Calculated properties

Calculations on GaPTe2Se2 (space group P1, triclinic) with r2SCAN yield a K_0 of 18 GPa.